First-principles data

NbWS3Se (space group P3m1) by PBE+D3(BJ) → E_f -0.96 eV atom⁻¹
WFe2Al (space group I4/mmm) by LAK → E_f 0.01 eV atom⁻¹
SnGeSeTe (space group R3m, #160) by DFT (LDA) → E_f -0.22 eV atom⁻¹
Pb2ZnSSe2 (space group I-4m2, #119) by MACE-MPA-0 (machine-learned potential) → E_f -0.45 eV atom⁻¹